At the DFT-r2SCAN level, Nb2V2W3 (space group C2/m) shows an ε2 at 3 eV excluding the intraband (Drude) term of 20 and an ε2 at 5 eV excluding the intraband (Drude) term of 21. According to DFT-r2SCAN, TiCo4Al (space group F-43m) has an ε2 at 3 eV excluding the intraband (Drude) term of 18 and an ε2 at 5 eV excluding the intraband (Drude) term of 8.4. At the DFT-r2SCAN level, NbW2Mo3 (space group Cmmm) shows an ε2 at 0.5 eV excluding the intraband (Drude) term of 38, an ε2 at 0.75 eV excluding the intraband (Drude) term of 24, an ε2 at 1 eV excluding the intraband (Drude) term of 28, an ε2 at 1.25 eV excluding the intraband (Drude) term of 31, an ε2 at 1.5 eV excluding the intraband (Drude) term of 32 and an ε2 at 2 eV excluding the intraband (Drude) term of 28. According to DFT-r2SCAN, Zr2NiRh5 (space group Pbam) has an ε2 at 3 eV excluding the intraband (Drude) term of 24 and an ε2 at 5 eV excluding the intraband (Drude) term of 10. At the DFT-r2SCAN level, MgAg6Ga (space group P4/mmm) shows an ε2 at 3 eV excluding the intraband (Drude) term of 6.2 and an ε2 at 5 eV excluding the intraband (Drude) term of 3.4. At the DFT-r2SCAN level, Y3IrPt2In3 (space group P-62m) shows an ε2 at 0.5 eV excluding the intraband (Drude) term of 61, an ε2 at 0.75 eV excluding the intraband (Drude) term of 39, an ε2 at 1 eV excluding the intraband (Drude) term of 30, an ε2 at 1.25 eV excluding the intraband (Drude) term of 20, an ε2 at 1.5 eV excluding the intraband (Drude) term of 15 and an ε2 at 2 eV excluding the intraband (Drude) term of 14. According to DFT-r2SCAN, Nb4CrRu3 (space group P4/mmm) has an ε2 at 0.5 eV excluding the intraband (Drude) term of 90, an ε2 at 0.75 eV excluding the intraband (Drude) term of 46, an ε2 at 1 eV excluding the intraband (Drude) term of 37, an ε2 at 1.25 eV excluding the intraband (Drude) term of 35, an ε2 at 1.5 eV excluding the intraband (Drude) term of 37 and an ε2 at 2 eV excluding the intraband (Drude) term of 33. According to DFT-r2SCAN, Li6MgPb2 (space group P-3m1) has an ε2 at 3 eV excluding the intraband (Drude) term of 16 and an ε2 at 5 eV excluding the intraband (Drude) term of 4.0. According to DFT-r2SCAN, Ni3Cu (space group Cmmm) has an ε2 at 3 eV excluding the intraband (Drude) term of 9.4 and an ε2 at 5 eV excluding the intraband (Drude) term of 4.7. According to DFT-r2SCAN, ZrPdSi (space group P21/m) has an ε2 at 0.5 eV excluding the intraband (Drude) term of 24, an ε2 at 0.75 eV excluding the intraband (Drude) term of 23, an ε2 at 1 eV excluding the intraband (Drude) term of 21, an ε2 at 1.25 eV excluding the intraband (Drude) term of 22, an ε2 at 1.5 eV excluding the intraband (Drude) term of 26 and an ε2 at 2 eV excluding the intraband (Drude) term of 26. At the DFT-r2SCAN level, In5Al (space group Cm) shows an ε2 at 3 eV excluding the intraband (Drude) term of 5.5 and an ε2 at 5 eV excluding the intraband (Drude) term of 1.1. According to DFT-r2SCAN, W4Al11 (space group P-1) has an ε2 at 3 eV excluding the intraband (Drude) term of 18 and an ε2 at 5 eV excluding the intraband (Drude) term of 18.